Calculated properties

Hf4ZrRh (space group P4/mmm), +0.5% uniaxial strain along [001]
functional: r2SCAN
lattice constant a: 3.217 Å
lattice parameter c: 11.99 Å
crystal density: 12.15 g cm⁻³
mean nearest-neighbor separation: 2.964 Å
shortest Rh–neighbor distance in the first coordination shell: 2.807 Å
maximum distance from Rh to its first-shell neighbors: 2.807 Å

Mg2 S2 Se3 Zn3 (space group #44)
functional: PBEsol
crystal density: 4.042 g cm⁻³
mean nearest-neighbor separation: 2.425 Å
lattice constant a: 3.970 Å
unit-cell parameter b: 3.983 Å
lattice parameter c: 28.36 Å
mean distance d_avg of the 4 nearest atoms from the Mg site: 2.518 Å

Be1 Cu1 Ga1 Se3 (space group #9)
functional: DD-r2SCANH
calculated band gap: 2.1 eV

Au1 Ba1 Zn1 (space group #63)
functional: AM05
density of electronic states g(E) within roughly 0.4 eV on either side of the Fermi level: 0.547 states/eV per atom

Hf5 Mo4 (space group #164)
functional: PET-OMat-S (machine-learned potential)
G_H: 35.80 GPa
modulus of elasticity (Hill average): 98.79 GPa
elastic stiffness constant C11: 182.5 GPa
elastic stiffness constant C12: 116.8 GPa
elastic stiffness constant C13: 109.1 GPa
elastic stiffness constant C33: 196.3 GPa

Co2 Pu1 Si2 (space group #69)
functional: PBEsol+SOC
density of electronic states g(E) within roughly 0.4 eV on either side of the Fermi level: 1.476 states/eV per atom
largest local magnetic moment (spin contribution): 4.389 μB
largest orbital moment magnitude on any atom: 2.384 μB

Ga1 O6 Rh1 Sr1 (space group #149)
functional: HSE06
remark: doubtful: it includes the strain energy of another functional's geometry
formation energy per atom: -1.2 eV atom⁻¹

Ca2 Ge1 Se4 (space group #65)
functional: PBEsol
cell volume per atom: 27 Å³ per atom

La4 Pd1 Pt3 Si4 (space group #5), +1% biaxial strain in the (001) plane
functional: r2SCAN
maximum distance from La to its first-shell neighbors: 3.323 Å
out-of-plane strain ε_⊥ for the (001) orientation: -1.035 %

Cr2 Cu2 S6 Sb1 (space group #12), spins parallel
functional: r2SCAN
largest local magnetic moment (spin contribution): 2.638 μB

Cd2 Hg1 Mg2 Te5 (space group #8)
functional: PBEsol
formation energy per atom: -0.5 eV atom⁻¹

defect chalcopyrite MnGa2Se4, +1% uniaxial strain along [001]
functional: N12
net magnetization: 0.7 μB per atom

Fe1 Hf2 Ni9 (space group #123)
functional: PBEsol
lowest zone-centre optic mode frequency (negative when imaginary): 91.89 cm⁻¹

Co1 Fe2 Ni1 (space group #123), -1.5% biaxial strain in the (110) plane
functional: EAM (force field)
remark: doubtful: it relaxed to a cell whose proportions differ from the given one's by over 8%
energy difference ΔE with respect to the unstrained lattice: 5.236 meV atom⁻¹
mean in-plane stress (negative in compression): -5.066 GPa

NiVO4 (space group P2/c)
functional: SevenNet-l3i5 (machine-learned potential)
G_H: 40.19 GPa
modulus of elasticity (Hill average): 108.0 GPa
Poisson's ratio ν_H in the Hill approximation: 0.344
aggregate compressional wave velocity V_P: 5.983 km s⁻¹
polycrystalline transverse sound velocity: 2.918 km s⁻¹
θ_D from elastic constants: 450.3 K

S1 Zr1 (space group #129), -1.5% biaxial strain in the (110) plane
functional: vdW-DF3-opt2
density of electronic states g(E) within roughly 0.2 eV on either side of the Fermi level: 0.656 states/eV per atom
average v_F: 4.985 10⁵ m/s
energy difference ΔE with respect to the unstrained lattice: 9.042 meV atom⁻¹
mean in-plane stress (negative in compression): -5.500 GPa

B4 Ta3 (space group #71), +0.75% uniaxial strain along [001]
functional: r2SCAN
density of electronic states g(E) within roughly 0.2 eV on either side of the Fermi level: 0.249 states/eV per atom
energy difference ΔE with respect to the unstrained lattice: 0.910 meV atom⁻¹
stress along the uniaxial loading direction (positive for tension): 3.788 GPa

Fe1 Li1 Mg1 O3 (space group #44), +1.5% uniaxial strain along [001], other dimensions held
functional: SCAN
net magnetization: 0.0 μB per atom

Cr1 Nb1 O3 (space group #167)
functional: PBEsol
calculated band gap: 0.0 eV

Ag2 B1 In1 S4 (space group #82)
functional: optPBE-vdW
m_h* (harmonic average over directions): 0.803 m_0

NdCo2Cd (space group Pmma)
functional: MACE-MPA-0 (machine-learned potential)
cell volume per atom: 19 Å³ per atom

C2 Hf3 Nb1 Si2 (space group #156), +4.5% uniaxial strain along [1-100]
functional: MS2
density of electronic states g(E) within roughly 0.2 eV on either side of the Fermi level: 0.403 states/eV per atom

Mn4FeNi3 (space group Pmmm)
functional: r2SCAN
net magnetization: 2.2 μB per atom

Ga2 In2 Sb1 Te3 (space group #44)
functional: HSE06
remark: doubtful: it includes the strain energy of another functional's geometry
formation energy per atom: -0.2 eV atom⁻¹